DFT results

HfZrO₄ (001) (P2₁) [ferroelectric hafnia (100)] covered by Zr (101̄0) (P6₃/mmc) by r2SCAN+rVV10 -> shortest distance across 2.06 Å, interface dipole -0.35 eV
monolayer SnSe2 on Au(110) by r2SCAN+rVV10 with HSE06 band edges (remark: this method failed a lab check: a barrier's change between two contacts, against spectra) -> electron barrier 0.041 eV, hole barrier 1.394 eV